Simulation summary

At the LAK with a full core hole on r2SCAN geometries level, an O atom (neighbours Ga at 1.90 Å (which has 4 O), Ga at 2.04 Å (5 O), Zn at 2.05 Å (4 O); 2.38 Å from the defect) at an O vacancy (charge +2; the missing O was bonded to 2 In, 1 Ga and 1 Zn; nearest metals In at 2.1 Å, Ga at 2.2 Å, Zn at 2.5 Å, Zn at 3.6 Å and In at 3.6 Å) in a-In–Ga–Zn–O with cation ratio In:Ga:Zn = 1:3:2 (remark: such values missed their lab check; a learned potential made the glass) shows an O K-edge NEXAFS onset shift referenced to the same atom without the defect of -0.17 eV and an O K-edge XAS spectral centroid relative to that of the same atom in the absence of the defect of -0.67 eV.
According to r2SCAN with half a core hole, an O atom (neighbours Ga at 1.91 Å (which has 5 O), Zn at 2.01 Å (5 O), In at 2.08 Å (4 O); 2.61 Å from the defect) at an O vacancy (charge 0; the missing O was bonded to 2 In, 1 Ga and 1 Zn; nearest metals In at 1.8 Å, Zn at 1.9 Å, Ga at 2.2 Å, In at 2.7 Å and Zn at 3.2 Å) in InGaZnO₄ in the amorphous phase (remark: such values missed their lab check; a learned potential made the glass) has an O K-edge NEXAFS onset shift referenced to the same atom without the defect of -0.42 eV and an O K-edge XAS spectral centroid relative to that of the same atom in the absence of the defect of -0.33 eV.